Computed values

formula	symmetry	case	method	calculated bandgap [eV]
VTi3O8	C222	on the lattice of NbTi3O8	DFT (PBE)	0.0